Calculations on the W–S complex (W_Hf–S_O) in monoclinic hafnia (P21/c, no. 14) (charge -1, spin 3/2, on the O site with 3 Hf at a mean 2.08 Å, about C1 symmetry, nucleus: Hf with 6 O at 2.09 to 2.21 Å and 1 S at 2.40 Å, 4.39 Å from the atom with the most spin) with HSE (remark: hardly checked against measurements for such a metal; the isotropic part lacks core polarization) yield an isotropic ¹⁷⁷Hf hyperfine coupling a of 8.76 MHz and an axial ¹⁷⁷Hf hyperfine coupling b (A∥ = a + 2b) of 0.54 MHz.